Computed values

We ran r²SCAN on Cl on O's site next to La on Zr's site in monoclinic ZrO2 (space group P21/c) (charge +2, on the O site with 3 Zr at 2.05 to 2.16 Å) (remark: such values missed their lab check, which had only other elements) and found that its defect-induced change in the 3d binding energy of one zirconium atom 2.9 Å from the center of the defect (initial-state model, relative to the perfect crystal) is 0.62 eV, its defect-induced change in the 3d binding energy of one zirconium atom 3.0 Å from the center of the defect (initial-state model, relative to the perfect crystal) is 0.42 eV and its defect-induced change in the 3d binding energy of one zirconium atom 3.3 Å from the center of the defect (initial-state model, relative to the perfect crystal) is 0.54 eV.